* amorphous Ga-Zn-O with Ga:Zn = 1:5, Zn atom (bonded to 4 O; 3.38 Å from the defect) at interstitial H (charge -1; as a hydroxyl; nearest metals Zn at 2.3 Å, Zn at 2.5 Å, Zn at 2.8 Å, Zn at 3.0 Å and Zn at 3.4 Å): DFT (r2SCAN) (remark: such values missed their lab check; a learned potential made the glass; metals trap two of the electrons, and in HSE06 such forms are almost never as stable as charge +1; includes a lasting rearrangement of the glass) ⁶⁷Zn quadrupolar coupling constant C_Q 45.8 MHz, asymmetry parameter η of the electric field gradient tensor 0.61
* amorphous In-Zn-O with In:Zn = 1:2, Zn atom (bonded to 5 O; 3.18 Å from the defect) at an O vacancy holding two H (charge +2; as one H on metal and a hydroxyl; the missing O was bonded to 2 In and 2 Zn; nearest metals Zn at 1.9 Å, In at 2.4 Å, Zn at 2.7 Å, In at 2.7 Å and Zn at 3.1 Å): LAK on r2SCAN geometries (remark: such values missed their lab check; a learned potential made the glass) ⁶⁷Zn quadrupolar coupling constant C_Q -21.2 MHz
* amorphous In-Zn-O with In:Zn = 1:5, Zn atom (bonded to 4 O at 1.93 to 2.06 Å), undefected host, quenched structure no. 5: LAK on r2SCAN geometries (remark: such values missed their lab check; a learned potential made the glass) ⁶⁷Zn quadrupolar coupling constant C_Q -19.0 MHz